Simulation summary

Task: estimate the DFT-r2SCAN result for orthorhombic Ca$_4$N$_4$Se in #62.
Answer: mean Bader charge on calcium atoms 1.43 e, mean Bader charge on nitrogen atoms -1.05 e and mean Bader charge on selenium atoms -1.53 e

Q: What does DFT-r2SCAN give for tetragonal Pt$_2$MnMo in #123?
A: The d ln μ/d ln V of the magnetic moment μ is 0.92 and the bulk modulus of elasticity is 220 GPa.

Q: What does r2SCAN+U give for Ti2Sn(PO4)3 in R-3c?
A: The calculated bandgap energy is 0.2 eV.

Q: What does r2SCAN+rVV10 give for monoclinic CrPSe$_2$S$_2$ in #12?
A: The valence-band density-of-states effective mass is 3.3 m₀, the valence-band effective DOS at room temperature is 1.5e+20 cm^-3 and the spacing between the uppermost valence band and the next one of like spin is 0.06 eV.

Task: estimate the DFT-r2SCAN result for monoclinic Hf$_2$YCa$_3$As$_6$ in #12.
Answer: volume 24 A^3/atom

Task: estimate the DFT-r2SCAN result for the 193Ir Mössbauer spectrum of tetragonal IrPdO$_4$ in #109.
Answer: chemical isomer shift of Ir relative to iridium metal -0.51 mm/s

Task: estimate the r2SCAN+U result for tetragonal NpBaNa$_2$F$_8$ in #119.
Answer: depth of the other spin channel's band edge below the valence band maximum 1.91 eV and opposite-spin conduction band edge above the CBM 1.00 eV

Q: What does r2SCAN+rVV10 give for triclinic C$_{22}$H$_{18}$CuN$_{10}$O$_{14}$S$_4$ in #2?
A: The mean atoms-in-molecules (AIM) basin volume for Cu is 9.7 Å3, the mean atoms-in-molecules (AIM) basin volume for C is 8.9 Å3, the mean atoms-in-molecules (AIM) basin volume for O is 15.5 Å3, the mean atoms-in-molecules (AIM) basin volume for N is 8.9 Å3, the mean atoms-in-molecules (AIM) basin volume for H is 5.9 Å3 and the mean atoms-in-molecules (AIM) basin volume for S is 25.2 Å3.